First-principles data

A neutral Ru vacancy in TaRu3 (space group P63/mmc) (24-atom cell, Ru-rich) was studied in optB88-vdW (remark: doubtful: it includes the strain energy of another functional's geometry), where its formation energy equals 1.90 eV.